First-principles data

Task: estimate the HSE06 hybrid DFT result for Ba8Nb7WO28 (P1).
Answer: computed band-gap energy 1.98 eV

Task: estimate the r2SCAN meta-GGA result for TmPd6Bi (P4/mmm) (spin-paired calculation).
Answer: E_f -0.58 eV/atom

Task: estimate the r2SCAN+rVV10 result for LiSrN (P42/mmc).
Answer: bulk modulus B 59 GPa

Q: What does r2SCAN+rVV10 give for InSe (Pnnm)?
A: The total magnetic moment per atom is 0.00 μB/atom.

Q: What does the study of a defect (r2SCAN, along one configuration coordinate) give for silicon-site manganese in CdZnSi2P4 (I-4)?
A: The full width at half maximum of the defect emission at 300 K is 0.21 eV and the Huang-Rhys factor of the defect is 3.3.

Task: estimate the r2SCAN meta-GGA result for Th2Zr3Ge4 (P21/c).
Answer: theoretical density 8.64 g cm⁻³, signed distance to the hull of all other phases (positive above) -38 meV per atom, E_coh 5.88 eV/atom and density of states at the Fermi level 0.66 per eV per atom

Task: estimate the a search for surface states (r2SCAN+rVV10) result for InGa7Sb8 (F-43m).
Answer: computed energy depth to which empty surface states extend into the bandgap 0.00 eV, computed extension of filled surface states into the gap from the valence band edge 0.00 eV and computed combined extension of occupied and unoccupied surface states into the gap 0.00 eV

Q: What does HSE06's gap, shifted by Allen-Heine-Cardona theory (PBEsol) and a learned potential's expansion (of a structure that only it relaxed) give for RhTaO4 (I41md)?
A: The computed Eg(300 K) is 2.40 eV.